| Crystal | Space group | System | Method | Remark | Spin density integrated over the atom's Voronoi cell [electrons] |
|---|---|---|---|---|---|
| baddeleyite-type hafnia | - | defect pair of silicon substituting for hafnium and yttrium substituting for hafnium, charge 0, spin 1/2, about C1 symmetry, nucleus: Si with 5 O at 1.67 to 1.84 Å, part of the defect, 2.95 Å from the atom with the most spin | PBEsol on HSE06 geometries | a lower, rearranged state exists | -0.002 |
| zincblende silicon carbide | - | tungsten substituting for silicon, 3C polytype, charge +1, spin 1/2, about D2d symmetry, nucleus: W with 4 C at 1.99 Å, part of the defect and with the most spin | PBEsol on HSE06 geometries | not a gapped ground state in this method | 0.517 |
| silicon | - | defect pair of germanium at a substitutional site and tellurium at a substitutional site, charge +1, spin 1/2, about C3v symmetry, nucleus: Si with 4 Si at 2.36 Å, 4.47 Å from the atom with the most spin, mean of 3 alike | PBEsol on HSE06 geometries | probably depends on the cell's size; sensitive to the k-mesh | 0.002 |
| hexagonal La2O3 | P-3m1 | Si on La's site next to Y on La's site, charge 0, spin 1/2, about Cs symmetry, nucleus: La with 7 O at 2.37 to 2.75 Å, 7.0 Å from the atom with the most spin | DD-PBE0 on HSE06 geometries | this charge is never the stable one | 0.003 |